Calculated properties

Crystal & Symmetry & Functional & Hill shear modulus [GPa] & Young's modulus E in the Hill approximation [GPa] & Single-crystal elastic constant C11 [GPa] & Single-crystal elastic constant C12 [GPa] & Single-crystal elastic constant C44 [GPa] & Largest atomic spin magnetic moment [μB] \\
\hline
Br₆MnTl₂ & Fm-3m & PBEsol & 8.77 & 23.11 & 28.54 & 17.27 & 11.80 & 2.903 \\